DFT results

CeCuOTe in P4/nmm, (100) surface plane, 6.0 Å film by SevenNet-l3i5 (machine-learned potential) -> surface energy per unit area 0.46 J/m2
SrMgCu₂Ga₂ in C2/m by r²SCAN+SOC -> DOS near EF (about ±0.4 eV) 0.358 states/eV per atom